Simulation summary

Q: What does LDA give for a two-dimensional (2D) nanosheet of B₂InN₃ in R3̄c (1 layer)?
A: The CBM depth below vacuum is 2.29 eV.